Computed values

[DD-r2SCANH] molybdenum(VI) tetrachloride oxide (I4, No. 79), substitutional fluorine impurity at the oxygen site, substitution level 1/4 (remark: doubtful: the cell's symmetry or starting geometry may have kept it from a lower structure): computed E_gap (HOMO-LUMO) = 0.000 eV
[HSE06] SrAuBiSe₃ (P2₁/m, No. 11), neutral strontium-on-bismuth antisite defect, 24-atom simulation cell: computed E_gap (HOMO-LUMO) = 0.000 eV
[PBEsol] K₂VCl₃F (Immm, No. 71), substitutional selenium impurity at the chlorine site (next to 1 V), substitution level 1/15 (remark: not the ground state): computed E_gap (HOMO-LUMO) = 0.000 eV
[HSEsol] Ti₄AlN₃ (P6₃/mmc, No. 194): computed E_gap (HOMO-LUMO) = 0.000 eV
[vdW-DF-C09] zinc gallate spinel, substitutional selenium impurity at the zinc site, substitution level 1/4: computed E_gap (HOMO-LUMO) = 0.628 eV
[HSE06] In₃Ga₄PAs₆ (P1, No. 1), neutral gallium vacancy (site 4 of 4), 28-atom simulation cell: computed E_gap (HOMO-LUMO) = 0.000 eV
[SCAN] In7P2As2Sb3 (P1), neutral In vacancy (site 6 of 7), 28-atom cell: computed E_gap (HOMO-LUMO) = 0.000 eV
[rVV10] 1T-tin(IV) sulfide, substitutional rhenium impurity at the tin site, substitution level 1/9 (remark: doubtful: the moment doesn't fit the electron count, so bands are partly filled on this k-mesh): computed E_gap (HOMO-LUMO) = 0.000 eV
[HSE06] CaCoAsO₄F (C2/c, No. 15), neutral calcium vacancy, 32-atom simulation cell: computed E_gap (HOMO-LUMO) = 0.668 eV, M_tot per cell = 14 μ_B, highest spin moment of any atom = 3.223 μ_B
[LDA] scandium(III) telluride (P-1, No. 2): computed E_gap (HOMO-LUMO) = 0.132 eV
[HSE12] BaAgBi (P63/mmc), Ca substituting for Ba, 1 in 8: computed E_gap (HOMO-LUMO) = 0.000 eV
[HSE06] In₂AlPSb₂ (P3m1, No. 156): computed E_gap (HOMO-LUMO) = 0.076 eV
[HSE12] indium niobate (P2/c, No. 13), substitutional selenium impurity at the indium site, substitution level 1/4: computed E_gap (HOMO-LUMO) = 2.335 eV, M_tot per cell = 1 μ_B
[PBEsol] Pb₄SeTe₃ (Pm, No. 6), neutral selenium-on-tellurium antisite defect (site 2 of 3), 32-atom simulation cell: computed E_gap (HOMO-LUMO) = 0.000 eV
[DD-RSH-CAM] TlHgInCl6 (P312), neutral Cl vacancy, 27-atom cell: computed E_gap (HOMO-LUMO) = 2.470 eV, M_tot per cell = 1 μ_B, highest spin moment of any atom = 0.442 μ_B
[r2SCAN+D3(BJ)-ATM] MgZn₆O₇ (R3m, No. 160), substitutional aluminum impurity at the zinc site (site 2 of 6), dopant: Al, 16.7%: computed E_gap (HOMO-LUMO) = 0.000 eV
[HSE06] alpha-lead(IV) oxide, substitutional carbon impurity at the lead site, substitution level 1/8: computed E_gap (HOMO-LUMO) = 0.646 eV
[r2SCAN+rVV10] chalcopyrite CuGaS2 (I-42d), Rh substituting for Cu, 1 in 8 (remark: doubtful: the run may have ended in a false, metastable or unconverged electronic or spin state): computed E_gap (HOMO-LUMO) = 0.000 eV
[TASK] palmierite-type strontium orthovanadate, substitutional indium impurity at the strontium site (10-fold site), dopant: In, 16.7%: computed E_gap (HOMO-LUMO) = 0.644 eV
[DD-PBE0] phenacite-type zinc germanate, substitutional bismuth impurity at the germanium site, substitution level 1/6: computed E_gap (HOMO-LUMO) = 2.485 eV, M_tot per cell = 1 μ_B, highest spin moment of any atom = 0.303 μ_B
[r2SCAN] Hf2PtS3Se3, neutral S vacancy (site 1 of 3) in a sheet, 27-atom cell: computed E_gap (HOMO-LUMO) = 0.499 eV
[PBEsol] YSc2AlN4 (Cmmm), Si substituting for N (next to 1 Al, 4 Sc and 1 Y), 1 in 16: computed E_gap (HOMO-LUMO) = 0.000 eV
[r2SCAN+D3(BJ)-ATM] ScRh3C (Pm-3m), neutral Rh-on-Sc antisite, 35-atom cell (remark: doubtful: the moment doesn't fit the electron count, so bands are partly filled on this k-mesh): computed E_gap (HOMO-LUMO) = 0.000 eV
[optB86b-vdW] InSb (P3m1), Te substituting for In, 1 in 18: computed E_gap (HOMO-LUMO) = 0.000 eV